* Ti3MoNi2 (P4/mmm), (110) surface, 8.7 Å film: SG4 (remark: doubtful: it includes the strain energy of another functional's geometry) surface energy σ 2.27 J m⁻²
* (110)-oriented MgHfZrAg surface (P4mm), d_slab = 11.1 Å: HSE06 mean density of states in a window of roughly ±0.2 eV centred on EF 0.670 states/eV per atom